First-principles data

| compound | space group | system | theory | result |
|---|---|---|---|---|
| In$_7$P$_6$Sb | P1, triclinic | selenium-for-phosphorus substitution (site 4 of 6), 1 in 12 | hybrid DFT (HSE06) | theoretical widest gap near the Fermi level 0.535 eV; theoretical gap between filled and empty levels 0.000 eV |
| Si$_2$Ge | P4$_3$2$_1$2, tetragonal | - | GFN1-xTB (tight binding) | elastic constant C44 38.19 GPa; Poisson's ratio (Hill average) 0.236; Vickers hardness (empirical estimate) 5.819 GPa; longitudinal speed of sound in a polycrystal 5.726 km/s; transverse speed of sound in a polycrystal 3.366 km/s; elastic Debye temperature 402.9 K |
| Ba6IrPt | R-3 | (10-10) surface, 11.0 Å film | hybrid DFT (HSE06) | density of states within about 0.2 eV of the Fermi level 0.625 states/eV per atom |
| Cu2HgI4 | P-42m | S substituting for I, 1 in 16 | DFT (r2SCAN) | lattice constant a 6.044 Å; lattice constant c 6.274 Å; mean distance from the doped site to its 3 nearest neighbours 2.265 Å; change in volume per atom -2.626 % |